When Ge2Bi2S5 (P-3m1) (-1.2% biaxial strain in the (0001) plane) is calculated with HSE06, the onset of strong absorption (10 per μm) is 1.729 eV, the reflectance at 589 nm is 51.37 %, the refractive index at 589 nm is 5.753, the extinction coefficient at 589 nm is 1.309, the refractive index at 193 nm is 0.819 and the extinction coefficient at 193 nm is 2.028.